Calculated properties

Within r²SCAN+rVV10, the etch step (*Ge)(*GeH)2Ge(OH) + HF(g) → (*GeH)2GeF(OH) + *GeH (HF breaking the Ge-Ge back bond) on slab of Ge(110) whose top-layer atoms are each capped with one H (A$_{cell}$ = 1.36 nm²) (remark: not checked against measurements) is found to have an adsorption energy of the pre-reaction complex (negative if exothermic) of -0.55 eV and a ΔE$_{rxn}$ from isolated reactants to product of -0.04 eV.